Compound & Space group & System & Theory & Result \\
\hline
gallium aluminum arsenide GaAl2As3 & P3m1 & (11-20) slab, 8.0 Å film & DFT (PBEsol) & VBM depth below vacuum 5.26 eV \\
ordered Sn0.5Ge0.5O2 & - & (010)-oriented film, about 7 Å thick (on the ordered crystal's own axes), with S for the outermost O & DFT (PBE) & WF 5.62 eV \\
ordered Ga0.125Al0.875As & C2/m & neutral Al_As center (site 1 of 3), 32-atom cell & DFT (PBEsol) & density of states within about 0.4 eV of the Fermi energy 0.270 states/eV per atom \\
ZrCuSiP & P4/nmm & - & PBE+rVV10L & density of states within about 0.2 eV of the Fermi energy 0.166 states/eV per atom \\